Computed values

1. ordered Ag2Al0.5Ga0.5 (Pmc21): revTPSS (remark: doubtful: it includes the strain energy of another functional's geometry) ΔHf -0.07 eV/atom
2. RbAu3Si (R3m): PBEsol ΔHf -0.21 eV/atom
3. MgCuAs (P63mc): HSE06 (remark: doubtful: it includes the strain energy of another functional's geometry) ΔHf -0.45 eV/atom
4. La4Co2PdAuC2 (I4/mmm): HSE06 ΔHf -0.35 eV/atom
5. Cd5S2Te3 (Imm2): PBEsol ΔHf -0.46 eV/atom
6. HfTiAuN (Cmcm): rev-vdW-DF2 (remark: doubtful: it includes the strain energy of another functional's geometry) ΔHf -1.34 eV/atom
7. HfZrSe3Te (C2/m), isolated sheet, number of layers: 1: LDA (remark: doubtful: it includes the strain energy of another functional's geometry) ΔHf -1.17 eV/atom
8. MgLa2Zn (P4/mmm): r2SCAN+SOC (remark: doubtful: it includes the strain energy of another functional's geometry) ΔHf -0.23 eV/atom
9. Sr3Pt4Ge2 (C2/m): HSE06 (remark: doubtful: it includes the strain energy of another functional's geometry) ΔHf -0.90 eV/atom
10. TaMnCo2 (Fm-3m): r2SCAN ΔHf -0.31 eV/atom
11. Mg4ZnSe5 (R3m): PBEsol ΔHf -1.09 eV/atom
12. Cu2HgGeSTe3 (Cm): PET-MAD-S 1.6 (machine-learned potential) ΔHf -0.19 eV/atom